{"compound": "α-Al2O3", "space_group": "R-3c", "system": "Mg on Al's site next to Zn on Al's site, charge 0, spin 1, about C1 symmetry", "method": "HSE06", "spin population summed over all Al atoms [electrons]": -0.03, "spin population summed over all Mg atoms [electrons]": 0.00, "spin population summed over all O atoms [electrons]": 1.89, "spin population summed over all Zn atoms [electrons]": 0.14}